Simulation summary

We ran revPBE+D3(BJ) on In3Ga4As7 [R3m] (remark: doubtful: it includes the strain energy of another functional's geometry) and found that its formation energy per atom is -0.17 eV per atom.
We ran revPBE on InCuO [Cmme] (at 15 GPa) and found that its N(E) within ~0.2 eV of E_F is 0.239 states/eV per atom.